Formula & Space group & experimental value & Functional & Remark & Result \\
\hline
Rh$_{3}$Pd$_{2}$In$_{6}$ & No. 123 & - & PBE & - & magnetization M 0.00 μB per atom \\
calcium hexafluorosilicate & R$\bar{3}$ & CaSiF6 (phase not stated): density 2.66 g/cm³ (291 K) & HSE06 & - & calculated minimum direct energy gap 9.72 eV; density 2.49 g cm⁻³; E$_{compound}$ − E$_{competing}$ phases -68 meV atom⁻¹ \\
MgNiH$_{3}$ & No. 221 & - & PBEsol & - & E$_{form}$ -0.25 eV atom⁻¹ \\
TiSnF$_{8}$ & No. 7 & - & HSE06 & - & calculated VBM–CBM gap 6.54 eV \\
CaZr$_{2}$N$_{2}$ & No. 164 & - & r²SCAN & - & magnetization M 0.15 μB per atom \\
Hg$_{3}$Au$_{2}$S$_{4}$ & No. 2 & - & r2SCAN+rVV10 & - & bulk modulus B 20 GPa \\
SrLaRu$_{4}$As$_{4}$ & No. 12 & - & PBEsol & - & density 8.33 g cm⁻³; total DOS at the Fermi energy 0.46 per eV per atom \\
Ca$_{7}$Fe$_{2}$O$_{9}$ & No. 44 & - & r2SCAN+U & - & density 3.74 g cm⁻³; E$_{compound}$ − E$_{competing}$ phases 48 meV atom⁻¹ \\
Na$_{4}$Fe$_{2}$ZnAs$_{4}$ & No. 121 & - & r2SCAN+rVV10 & - & density 4.20 g cm⁻³; E$_{compound}$ − E$_{competing}$ phases 69 meV atom⁻¹; cohesive energy of the solid 2.96 eV atom⁻¹ \\
LuSBr & No. 59 & density 5.67 g/cm³ (FeOCl type, X-ray density) & r2SCANh & - & calculated minimum direct energy gap 3.92 eV; density 5.34 g cm⁻³; E$_{compound}$ − E$_{competing}$ phases -19 meV atom⁻¹ \\
Ba6V2W2O17 & R-3m & - & r²SCAN & - & density 6.41 g cm⁻³; E$_{compound}$ − E$_{competing}$ phases 1 meV atom⁻¹; cohesive energy of the solid 6.19 eV atom⁻¹ \\
TbSF & P4/nmm & - & r²SCAN & 4f moments left out & magnetization M 0.00 μB per atom \\
ZrNb$_{3}$ & No. 123 & - & r²SCAN & - & magnetization M 0.00 μB per atom \\
Rh$_{2}$VGe & No. 139 & - & r²SCAN & - & largest site-resolved magnetic moment 1.25 μ_B; J$_{s}$ 0.30 T; absolute value of the spin polarization at E$_{F}$ 57 %; E(lowest non-FM order) − E(FM) 4.1 meV per magnetic atom \\
BaSrFe$_{2}$O$_{6}$ & No. 166 & - & r²SCAN & - & E$_{form}$ -2.26 eV atom⁻¹ \\
HfNbBe$_{2}$B$_{2}$ & No. 194 & - & r²SCAN & - & magnetization M 0.00 μB per atom \\